Simulation summary

[r²SCAN with independent particles and G0W0's gap, at 230 nm] CaAs2O6 [P-31m, trigonal]: refractive-index anisotropy Δn at 230 nm (when below the direct energy gap) = 0.073, sub-direct-gap refractive index n(230 nm) = 1.90